Sc2SiGeSe6 (R3), -3% biaxial strain in the (0001) plane
functional: rVV10
calculated smallest direct gap: 1.194 eV